1. gas-phase dissociative electron attachment e⁻ + AlH(NHMe) → AlH⁻ + NHMe: CCSD(T)//ωB97X-D3(BJ) (remark: not checked against measurements) thermochemical reaction threshold ΔE(0 K) 2.55 eV
2. the gas-phase ion-pair formation e⁻ + Si(vinyl)F3 → SiF3⁻ + C2H3⁺ + e⁻: B2GP-PLYP-D3(BJ)//ωB97X-D3(BJ) (remark: not checked against measurements) thermochemical reaction threshold ΔE(0 K) 10.85 eV